Calculations on hexagonal WC in P-6m2 with DFT (PBEsol) yield a density of 15.79 g/cm³, a mean distance to the nearest neighbour of 2.192 Å, a lattice constant a of 2.899 Å, a lattice constant c of 2.829 Å and a mean distance from the C site to its 6 nearest neighbours of 2.192 Å. Experiment gives it a density of 15.7 g/cm³ (simple hexagonal) and a = 2.906, c = 2.837 Å (X-ray diffraction).
Calculations on GeSn4 in R-3m with DFT (PBEsol) yield a density of 5.608 g/cm³, a mean distance to the nearest neighbour of 2.722 Å, a lattice constant a of 4.507 Å, a lattice constant c of 55.30 Å and a mean distance from the Sn site to its 4 nearest neighbours of 2.778 Å.